Simulation summary

Sr2NiO3Cl, thin film exposing the (100) face, ca. 8 Å thick
functional: optPBE-vdW
VBM depth below vacuum: 4.85 eV

hexagonal SiSn (11-20) [P63mc, #186], H-capped slab of thickness 8.4 Å
functional: HSE
VBM depth below vacuum: 5.13 eV

Tl5BiTe4, (110) film, about 9 Å thick (on the ordered crystal's own axes), with Ag for the outermost Tl
functional: HSE
VBM depth below vacuum: 5.02 eV

orthorhombic Sr2ZnSb2 (100) [Cmc21, #36], d_slab = 9.2 Å
functional: TASK
VBM depth below vacuum: 3.54 eV

trigonal Rb2LiRhBr6 (10-10) [P-3m1, #164], d_slab = 6.3 Å
functional: GGA-PBEsol
VBM depth below vacuum: 5.14 eV

trigonal Cd6Se5Te (10-10) [P31m, #157], d_slab = 19.6 Å
functional: GGA-PBEsol
VBM depth below vacuum: 5.57 eV

Sr2ScO3Cl [P4/nmm], (100) surface, 10.2 Å film
functional: GGA-PBEsol
VBM depth below vacuum: 4.43 eV

double perovskite In2MnNiO6 (010), d_slab = 5.3 Å
functional: r²SCAN
VBM depth below vacuum: 6.02 eV

Cd4HgSe2Te3 [R3m], (010) surface, 6.7 Å film
functional: SG4
VBM depth below vacuum: 5.19 eV

B4P3As [P3m1], (11-20) surface, 8.1 Å film
functional: DFT-LDA
VBM depth below vacuum: 5.71 eV

monoclinic InGa4NAs4 (010) [Cm, #8], d_slab = 3.9 Å
functional: HSE
VBM depth below vacuum: 5.80 eV

monoclinic Zn5SeTe4 (010) [Cm, #8], d_slab = 6.4 Å
functional: HSE
VBM depth below vacuum: 5.83 eV

hexagonal La2O2S (11-20), d_slab = 8.0 Å
functional: DFT-LDA
VBM depth below vacuum: 4.33 eV

orthorhombic Cd3Hg2SeTe4 (100) [Imm2, #44], d_slab = 6.8 Å
functional: HSE
VBM depth below vacuum: 5.55 eV

hexagonal SnZnSe2 [P63mc, #186], nanosheet, 1L nanosheet
functional: r2SCAN+D3(BJ)
remark: doubtful
VBM depth below vacuum: 6.44 eV

In4P3As, (11-20) film, about 10 Å thick ({110} on the underlying cubic axes), with Sb for the outermost As
functional: r2SCAN+D4
VBM depth below vacuum: 5.22 eV

B2 KF (110), d_slab = 6.7 Å
functional: HSE
VBM depth below vacuum: 6.81 eV
expt.: KF (Fm-3m): ionisation energy = 10.44 eV (photoelectric threshold)

hexagonal BaCaS2 (11-20) [P63/mmc, #194], d_slab = 8.3 Å
functional: r²SCAN
VBM depth below vacuum: 4.15 eV

monoclinic CaAuBiSe3 (001) [P21/m, #11], d_slab = 9.5 Å
functional: r²SCAN
VBM depth below vacuum: 5.38 eV

monoclinic Zn5S2SeTe2 (010) [Cm, #8], d_slab = 4.0 Å
functional: GGA-PBEsol
VBM depth below vacuum: 5.73 eV

rhombohedral Te2Se [R3m, #160], nanosheet, 1L nanosheet
functional: HSEsol
remark: doubtful
VBM depth below vacuum: 6.00 eV

tetragonal LaInOSe2 (101) [P4/nmm, #129], d_slab = 7.8 Å
functional: r²SCAN
VBM depth below vacuum: 4.34 eV

ZrSn2Se6, sheet
functional: HSE
VBM depth below vacuum: 6.73 eV

orthorhombic SnGeTe2 (100) [Fdd2, #43], d_slab = 19.4 Å
functional: r²SCAN
VBM depth below vacuum: 4.57 eV